We ran PBE0-D3(BJ) on the gas-phase reaction CoCp(chd) → CoCp + chd (chd: 1,3-cyclohexadiene) and found that its shortest Co-C separation between the reactant's central atom and its leaving ligand is 1.953 Å, its longest Co-C contact to the leaving ligand before dissociation, in the reactant is 2.000 Å, its total Mayer-Wiberg bond order to the leaving ligand is 1.81, its q_Bader(leaving ligand) in the reactant is -0.34 e and its D_e to unrelaxed fragments is 424 kJ mol⁻¹. We ran ωB97X-D3(BJ) on the transition state of the gas-phase reaction MoOF4 + SiH3NHSiH3 → Mo(N(SiH3)2)(OH)F4 (singlet path; second reactant: a molecular model of an imide bridge; surface modeled: silicon nitride) and found that its H···N separation in the bond undergoing cleavage is 1.49 Å, its Mayer bond order of the scissile hydrogen–nitrogen bond is 0.22, its length of the developing molybdenum–nitrogen bond is 2.13 Å, its Mo–N Mayer bond order (forming bond) is 0.74, its length of the developing hydrogen–oxygen bond is 1.09 Å and its H–O Mayer bond order (forming bond) is 0.66. We ran r2SCAN with semicore states on a Ga atom (bonded to 4 O at 1.79 to 1.88 Å) in amorphous In-Ga-Zn oxide (In:Ga:Zn = 2:1:2) (defect-free, quenched sample 3) (remark: such values missed their lab check; a learned potential made the glass) and found that its ⁷¹Ga quadrupolar coupling constant C_Q is -20.0 MHz. We ran LDA on wurtzite GaN with 33.3% In on the cation sublattice ((0001) film, ε_xx = ε_yy = -3%, single SQS cell (Ga32In16N48)) (remark: not checked against measurements) and found that its thickness coupling coefficient kt² is 1.0 %. We ran r2SCAN+rVV10 on rescaled rev-vdW-DF2 geometries on the Ir(111) slab with a single Zn-for-Ir substitution at 4.4 Å depth (remark: the same calculation in rev-vdW-DF2 missed its lab check on pure metals) and found that its E_sub (Zn replacing Ir, solid Zn and Ir as references) is 0.05 eV. When CsCl-type IrAl(110) / 3.2 O atoms nm⁻² / CsCl-type IrAl(110) (stacking from bottom to top, close-packed rows parallel) is calculated with r2SCAN (remark: an idealized interface), the Bader net charge per nm² of interface, O is -5.2 e/nm². When the reaction Al-O + H2O → Al-OH + H-O of one molecule with one Al-O bond in vitreous Al3O3N (for a single 1.74 Å bond selected for its low transition-state energy, attacked Al coordinated by 3 O and 1 N, leaving O by 3 Al at 117° and 126° to that bond) is calculated with PBE0-D3(BJ) on r2SCAN+rVV10 geometries (remark: not checked against measurements; a learned potential made the glass; other bonds change too; the search is unsure in glasses with a metal), the energy of the unreacted molecule adjacent to the bond vs. the isolated molecule and guest-free glass is -0.45 eV. When the reaction C3H9OSi* + H* → C3H10OSi at a full inhibitor layer of (diethylamino)trimethylsilane (bound by SiMe3(NEt2) + H* → SiC3H9* + C4H11N; 2.8 per nm²) on amorphous SiO2 with 4.1 OH per nm² (1.45 nm² cell) is calculated with transition-state theory on rev-vdW-DF2//r2SCAN+rVV10 (remark: r2SCAN+rVV10 missed its lab check on layers' densities and losses; a lower path may exist; an unconfirmed saddle; one patch of a glass that a learned potential made; the slab has a lower form; with estimated vibrations), the Arrhenius E_a of the forward reaction at 250 °C is 1.44 eV, the log10 of the forward rate constant in s⁻¹ at 250 °C is -0.4 and the log10(k_rev/s⁻¹) at 250 °C is 10.8. When a one-monolayer-thick SnS nanosheet adopting the SnS structure type (at +4% strain along the armchair axis with the other axis held, uniform polarization reversal at fixed lattice) is calculated with r2SCAN (remark: not checked against measurements), the polarisation switching barrier is 258.50 meV per 4-atom cell. When an unsupported w-GaN(10-10) film (P6_3mc, 6 cation layers) (2×1 slab, coverage of 3 H2O per 33 Å² on each face) is calculated with r2SCAN on r2SCAN+rVV10 geometries (remark: not checked against measurements; some molecules are loosely bound and turn easily; sensitive to the arrangement of H), the abs. face-to-face vacuum-level offset is 0.00 eV. When La_{Al} in zinc blende AlAs (charge state 0, 1×10²⁰ defects per cm³) is calculated with HSE06 (partly with r2SCAN force constants) + T-matrix and Boltzmann transport (remark: the same calculation in r2SCAN missed its lab check; from a small supercell, whose images affect the defect strongly), the lattice thermal conductivity κ_L at 300 K in the mass-only approximation for defect scattering is 37.8 W/(m K) and the lattice thermal conductivity κ_L at 300 K including only the force-constant perturbation of the defect is 28.0 W/(m K). We ran r2SCAN+rVV10 on the reaction O-H* + O-SiH3* → (O)2SiH2* + H2 (later ligand exchange; following O-H* + SiH3(NiPr2) → O-SiH3* + HNiPr2; the grafted Si is bonded to one O of the surface) on amorphous InGaZnO4 with an areal OH density of 6.9 groups/nm² (1.16 nm² simulation cell) (remark: may be largely strain; one patch of a glass that a learned potential made) and found that its interatomic distance of the newly created Si-O bond in the reaction product is 1.63 Å. When SiH3F(ads) on IrSi(011) (b < a < c setting) with outermost Si layer is calculated with detailed balance with unit sticking on r2SCAN+rVV10//rev-vdW-DF2 (remark: the same calculation in rev-vdW-DF2 missed its lab check on binding energies; some starts fell apart, so it may be short-lived), the lg(k_des/s⁻¹) at T = 200 °C is 11.4, the lg(k_des/s⁻¹) at T = 300 °C is 11.9 and the lg(k_des/s⁻¹) at T = 400 °C is 12.2. When an O atom (bonded to 2 In, 1 Ga and 1 Zn; 2.62 Å from the defect) at interstitial H (charge +1; as a hydroxyl; nearest metals Ga at 2.5 Å, Zn at 2.6 Å, In at 2.7 Å, In at 2.9 Å and In at 3.1 Å) in non-crystalline In–Ga–Zn oxide with [In]:[Ga]:[Zn] = 3:1:1 is calculated with LAK on r2SCAN geometries (remark: such values missed their lab check; a learned potential made the glass), the ¹⁷O quadrupole coupling C_Q (eQV_zz/h) is -2.86 MHz. We ran LDA on w-AlN:(Zn,O) with Zn substituting 2.08% of cations and O substituting 2.08% of anions (fully relaxed Al47ZnN47O supercell, one special quasi-random structure) (remark: the same calculation in r2SCAN+rVV10 missed its lab check) and found that its basal-plane high-frequency permittivity ε_∞,11, 3 ∥ c is 4.45 and its ε_∞,∥ is 4.67. When the gas-phase reaction Si2HCl5⁻ → SiCl3⁻ + SiHCl2 (parent molecule: pentachlorodisilane) is calculated with ωB97M-V//ωB97X-D3(BJ) (remark: not checked against measurements), the 0 K dissociation energy is 1.34 eV. We ran r2SCAN-D4//ωB97X-D3(BJ) on gaseous Al(OAc)3 (name: tris(acetato)aluminium) (remark: not checked against measurements) and found that its ionisation energy (vertical) is 9.98 eV and its adiabatic IE with rearrangement upon ionization is 9.36 eV. We ran ωB97X-D3(BJ) on gaseous Mo(NtBu)(NMe2) (name: (tert-butylimido)(dimethylamido)molybdenum) and found that its net Hirshfeld charge on the Mo atom is 0.44 e, its total Hirshfeld charge of the NC(CH₃)₃ imido fragment is -0.27 e, its sum of Hirshfeld atomic charges in the dimethylamido ligand is -0.16 e, its Hirshfeld spin population ρ_spin(Mo) is 2.93, its spin population on the N-t-Bu fragment from Hirshfeld analysis is -0.02 and its Hirshfeld spin population of the NMe2 group is 0.09. When Ti_{i} in 3C-SiC (q = +4) is calculated with PBEsol (remark: from a small supercell, whose images affect the defect strongly), the isotropic on-site force constant of Ti is 42.5 eV/Å². We ran ωB97M-V//r2SCAN+rVV10 on the reaction O-H* + Mo(MeCp)(CO)2(NO) → O-Mo(CO)2(NO)* + MeCpH (Mo(MeCp)(CO)2(NO) = dicarbonyl(methylcyclopentadienyl)(nitrosyl)molybdenum) at a full inhibitor layer of acetic acid (bound by AcOH + OH* → C2H3O2* + H2O; 5.4 per nm²) on amorphous Al2O3 with 7.2 OH per nm² (1.11 nm² cell) (remark: not checked against measurements; one patch of a glass that a learned potential made; the reference layer relaxed to a lower form; the slab has a lower form) and found that its ΔE_TS (vs. separated reactants) is 2.73 eV, its energy barrier with respect to the adsorbed state is 3.50 eV, its ΔE‡ shift of the TS level by the inhibitor (inhibited − uninhibited, best site on each) is 2.12 eV, its energy of the adsorbed products relative to the separated reactants is 2.03 eV and its overall reaction energy, separated reactants to separated products is 2.45 eV. When polar orthorhombic (Pca21) HfO2 with La on 6.25% of the cation sites and Nb on 6.25% of the cation sites (fully relaxed Hf28La2Nb2O64 supercell, one special quasi-random structure) is calculated with LDA, the mean static dielectric constant at fixed strain is 23.3, the static relative permittivity ε_r along the long axis a at constant strain is 20.8, the strain-clamped static dielectric constant ε_bb is 26.0 and the static relative permittivity ε_r along the polar c-axis at constant strain is 23.3. We ran r2SCAN on N_{i} in bixbyite In2O3 in Ia-3, No. 206 (charge 0, C1 symmetry, local vibrational mode: the 2nd highest of 3, an asymmetric In-N-In stretch) (remark: its lab check passed, but had no case like this; may lie within the host's longitudinal optical band) and found that its harm. freq. is 642 cm⁻¹. When atomic I adsorbed on Si-terminated tetragonal MoSi2(112) is calculated with rev-vdW-DF2 (remark: this method missed its lab check), the adsorption energy E_ads (negative = bound) is -2.72 eV and the formation energy relative to HI(g) and H2(g) is -1.59 eV. We ran one-shot HSE06 on r2SCAN+rVV10 orbitals and geometries on a freestanding HfO2 membrane with (-111) faces and 6 cation layers, derived from the monoclinic P21/c polymorph (bare, doped with 2 N for O and 1 O vacancy per 44 Å² cell, dopants in the outermost cation layer) (remark: not checked against measurements) and found that its solution energy with NH3 consumed and H2O released is 2.560 eV per N.